formula  symmetry  method  mass density [g cm⁻³]  energy of cohesion [eV atom⁻¹]  experiment
orthorhombic Fe2BaO4  Cmc21, no. 36  r2SCAN  4.83  5.43  density = 4.806 g/cm³ (orthorhombic, X-ray density, XRD Rietveld refinement)